{"compound": "ordered Sr1.5Ca0.5Ge", "space_group": "Ibam", "method": "DFT-r2SCAN", "formation energy [eV per atom]": -0.62}
{"compound": "SbAs3", "space_group": "Pmm2", "system": "Mössbauer signal from 121Sb nuclei", "method": "DFT-r2SCAN", "isomer shift against InSb (Sb) [mm/s]": -3.09, "quadrupole coupling (Sb) [mm/s]": 2.71, "field gradient Vzz (Sb) [×10²¹ V/m²]": -6.18, "field gradient's asymmetry (Sb)": 0.58}